Simulation summary

The (100) surface of Sr2NiTeO6 in Fm-3m (ending in half a plane of Sr2O2 over NiTeO4, Sr2O2 and NiTeO4) was studied in r²SCAN+U, where its theoretical E_g,surf equals 2.32 eV.
The (111) surface plane of monoclinic MnPO4·H2O in C2/c (outermost layer O, subsurface O) was studied in r²SCAN+U, where its theoretical E_g,surf equals 1.37 eV.
Within r²SCAN+U, the (110) surface plane of alpha-cobalt sulfate (outermost layer a half-occupied layer of Co, subsurface O) is found to have a theoretical E_g,surf of 3.30 eV.
Within DFT-r2SCAN, the (010) surface plane of triclinic copper(II) hexafluorotitanate in P-1 (outermost layer F, subsurface 2 F) is found to have a theoretical E_g,surf of 1.17 eV.
Within r²SCAN+U, the (001) surface plane of β-cobalt tetraborate (outermost layer a half-occupied layer of O, subsurface a half-occupied layer of B, a half-occupied layer of O and CoB2O3) is found to have a theoretical E_g,surf of 3.72 eV.
Within DFT-r2SCAN, the (10-10) surface of BaGdZn3GaO7 in P63mc (ending in half a plane of O over BaGdZn) is found to have a theoretical E_g,surf of 1.70 eV.
Within DFT-r2SCAN, the (0001) surface plane of NZP-type CdZr4(PO4)6 (outermost layer Zr, subsurface 3 O) is found to have a theoretical E_g,surf of 4.65 eV.
The (100) surface plane of tetragonal lead tin telluride (PbSnTe2) in P4/mmm (outermost layer a half-occupied layer of PbTe, subsurface SnTe) was studied in r²SCAN+rVV10, where its theoretical E_g,surf equals 0.13 eV.
Within DFT-r2SCAN, the (100) surface plane of tetragonal barium squarate in I4/mcm (outermost layer 2 O, subsurface 2 C) is found to have a theoretical E_g,surf of 2.84 eV.
Within DFT-r2SCAN, the (010) surface plane of monoclinic bismuth titanate (outermost layer O, subsurface 3 O) is found to have a theoretical E_g,surf of 2.78 eV.
Within DFT-r2SCAN, the (10-10) surface plane of trigonal calcium vanadium oxide (Ca4V2O9) in P-3c1 (outermost layer 2 Ca, subsurface O) is found to have a theoretical E_g,surf of 2.36 eV.
Within DFT-r2SCAN, the (010) surface plane of monoclinic Ca3SiN3F in C2/c (outermost layer 2 Ca, subsurface 2 N) is found to have a theoretical E_g,surf of 1.60 eV.